Calculated properties

| Formula | Symmetry | System | Functional | Remark | Result |
|---|---|---|---|---|---|
| In2Ga4PAs5 | P3m1 | - | DFT (LDA) | doubtful: it includes the strain energy of another functional's geometry | formation energy -0.26 eV/atom |
| tetragonal LaCoGe3 | I4mm | (100) surface plane, 8.6 Å thick film | HSE03 | doubtful: it includes the strain energy of another functional's geometry | surface energy 1.10 J/m2 |